PBEsol gives Sr6Pt2Au in P-31m an energy of formation of -0.56 eV/atom.
HSE06 predicts that Rb2FeF5 in P4/mmm (+3% uniaxial strain along [001]) has a net moment of 0.00 μB/atom.